First-principles data

[r2SCAN meta-GGA] TbTmCu2O2Se2 [P4mm, tetragonal]: ΔE(VB1–VB2) = 0.00 eV
[r²SCAN+rVV10] SrIn2Se4 (strontium indium selenide) [Cccm, orthorhombic]: ΔE(VB1–VB2) = 0.00 eV
[r²SCAN+rVV10] Tl2AuBr5 [C2/m]: ΔE(VB1–VB2) = 0.04 eV
[r²SCAN+rVV10] K2AgVS4 (potassium silver vanadium sulfide) [Fddd, orthorhombic]: ΔE(VB1–VB2) = 0.04 eV
[r²SCAN+rVV10] Fr4CdBi2 [R-3m]: ΔE(VB1–VB2) = 0.28 eV
[r2SCAN meta-GGA] FrLa(CO3)2 [C2/c]: ΔE(VB1–VB2) = 0.09 eV
[r2SCAN meta-GGA] TbBi2O4I [P4/mmm]: ΔE(VB1–VB2) = 0.19 eV
[r²SCAN+rVV10] RbHgAuSe2 (rubidium mercury gold selenide) [P2/c, monoclinic]: ΔE(VB1–VB2) = 0.51 eV
[r2SCAN meta-GGA] RbBa2Mg2F9 (rubidium barium magnesium fluoride) [R3m, rhombohedral]: ΔE(VB1–VB2) = 0.00 eV
[r²SCAN+rVV10] ordered Cs0.5Rb1.5Se [Pmc21, orthorhombic]: ΔE(VB1–VB2) = 0.02 eV
[r2SCAN meta-GGA] MgZn7O8 [P3m1]: ΔE(VB1–VB2) = 0.00 eV
[r2SCAN meta-GGA] Sc2WH6 [Fm-3m]: ΔE(VB1–VB2) = 0.00 eV
[r²SCAN+rVV10] Tl2Cu2Hf3Se8 (thallium copper hafnium selenide) [C2/m, monoclinic]: ΔE(VB1–VB2) = 0.16 eV
[r2SCAN meta-GGA] LuBiO3 (lutetium bismuth oxide) [Pnma, orthorhombic]: ΔE(VB1–VB2) = 0.22 eV
[r2SCAN meta-GGA] YAg3Se3 (yttrium silver selenide) [P-31m, trigonal]: ΔE(VB1–VB2) = 0.00 eV
[r2SCAN meta-GGA] La2SeSF2 [P4mm, tetragonal]: ΔE(VB1–VB2) = 0.00 eV
[r²SCAN+rVV10] K2NaSb [P63/mmc]: ΔE(VB1–VB2) = 0.00 eV
[r2SCAN meta-GGA] Rb4PbU3O12 (rubidium lead uranium oxide) [Im-3m, cubic]: ΔE(VB1–VB2) = 0.37 eV
[r2SCAN meta-GGA] NaTm(SeO4)2 [P-1]: ΔE(VB1–VB2) = 0.17 eV
[r²SCAN+rVV10] RbScSe4 (rubidium scandium selenide) [P4/nbm, tetragonal]: ΔE(VB1–VB2) = 0.87 eV
[r2SCAN meta-GGA] BaBO2(OH) [P21/c]: ΔE(VB1–VB2) = 0.00 eV
[r²SCAN+rVV10] NaAuThSe3 (sodium gold thorium selenide) [Cmcm, orthorhombic]: ΔE(VB1–VB2) = 0.10 eV
[r2SCAN meta-GGA] ZrMoO5 [C2/c]: ΔE(VB1–VB2) = 0.42 eV
[r2SCAN meta-GGA] RbCaScF6 (rubidium calcium scandium fluoride) [Imma, orthorhombic]: ΔE(VB1–VB2) = 0.00 eV
[r²SCAN+rVV10] Tl2SeS4 [C2/m, monoclinic]: ΔE(VB1–VB2) = 0.82 eV
[r2SCAN meta-GGA] TiSi2O6 [Pbca, orthorhombic]: ΔE(VB1–VB2) = 0.00 eV
[r2SCAN meta-GGA] Tl5YF8 [I-4]: ΔE(VB1–VB2) = 0.47 eV
[r2SCAN meta-GGA] Tl2OsO2F4 [C2/m, monoclinic]: ΔE(VB1–VB2) = 1.27 eV
[r2SCAN meta-GGA] Pr5As2O10Cl [C2/m, monoclinic]: ΔE(VB1–VB2) = 0.17 eV
[r²SCAN+rVV10] C30H22N2O2S4 [P-1]: ΔE(VB1–VB2) = 0.70 eV
[r2SCAN meta-GGA] Rb4KF5 [I4/m]: ΔE(VB1–VB2) = 0.00 eV
[r²SCAN+rVV10] KAgSe [P63/mmc]: ΔE(VB1–VB2) = 0.00 eV